{"formula": "Pd5Mg2Si", "sg": "Pbam, #55", "xc": "r²SCAN", "states at the Fermi level per eV per atom of its element (Pd 4d)": 0.12, "states at the Fermi level per eV per atom of its element (Si 3p)": 0.34}